First-principles data

With r2SCAN with HSE06 band edges, we obtain for the Sn(Bi) defect in caesium hexafluorobismuthate [R-3, #148] (remark: further charges may be stable) a number of unpaired electrons in the 0 charge state of 1 and a number of unpaired electrons in the -1 charge state of 0.00.
With DD-RSH-CAM, we obtain for the H(i) defect in Cd3BeS4 [I-42m, #121] a (+1/−1) charge transition level above the VBM of 2.60 eV and a (+1/−1) charge transition level below the CBM of 0.65 eV.
With r2SCAN, we obtain for the (0001) facet of Li2BaMg2Si2 [R-3m, #166] (outermost layer a half layer of Ba, subsurface Si) a surface formation energy of 0.76 J/m^2.
With r2SCAN, we obtain for the (101) facet of Ruddlesden-Popper Ba2RuO4 (outermost layer a half layer of O, subsurface Ba) an O surface-atom displacement along the outward normal, referenced to the slab center of -0.01 Å.